Calculated properties

MnCr2SnO6 [R3]
functional: PBEsol
E_f: -1.73 eV atom⁻¹

KYSeTe [R3m, #160]
functional: PET-MAD-S 1.6 (machine-learned potential)
E_f: -1.88 eV atom⁻¹

Cd6SSeTe4 [P3m1, #156]
functional: r2SCAN+rVV10
E_f: -0.48 eV atom⁻¹

TiCr5 [C2/m, #12]
functional: PET-OMat-S (machine-learned potential)
E_f: 0.01 eV atom⁻¹